With scalar-relativistic r2SCAN, we obtain for a pair of neutral Li and C atoms in vacuum (lowest-energy electronic state found) a highest occupied orbital energy (0.25 Å apart) of -8.83 eV, a highest occupied orbital energy (0.3 Å apart) of -8.70 eV, a highest occupied orbital energy (0.35 Å apart) of -8.57 eV, a highest occupied orbital energy (0.4 Å apart) of -8.40 eV, a highest occupied orbital energy (0.45 Å apart) of -8.19 eV and a highest occupied orbital energy (0.5 Å apart) of -7.96 eV.
Calculations on a pair of neutral Te and Ta atoms in vacuum (lowest-energy electronic state found) with scalar-relativistic r2SCAN yield a highest occupied orbital energy (0.4 Å apart) of -5.21 eV, a highest occupied orbital energy (0.45 Å apart) of -3.64 eV, a highest occupied orbital energy (0.5 Å apart) of -4.45 eV, a highest occupied orbital energy (0.6 Å apart) of -5.06 eV, a highest occupied orbital energy (0.7 Å apart) of -4.65 eV and a highest occupied orbital energy (0.8 Å apart) of -4.43 eV.